Calculated properties

With r2SCAN+rVV10, we obtain for an isolated slab with 6 metal-atom layers built from bulk ferroelectric Pca21 ZrO2 in the (100) orientation (polar axis c, at -1.5% biaxial strain, bare) (remark: not checked against measurements) a σ_11 for bulk material strained to match the film (axis 1 along the 4.99 Å in-plane cell edge, tension positive) of -5.98 GPa, an in-plane normal stress of the equally strained bulk transverse to the 4.99 Å lattice vector (positive in tension) of -6.10 GPa, an unsigned in-plane shear stress of the strain-matched bulk in the direction of the 4.99 Å cell edge of 0.02 GPa, a surface stress component parallel to the 4.99 Å lattice vector (positive = tensile) of 0.46 N/m, a tension-positive surface stress at right angles to the cell's 4.99 Å side of 0.27 N/m and an abs. shear surface stress (along the 4.99 Å cell axis) of 5.22 N/m.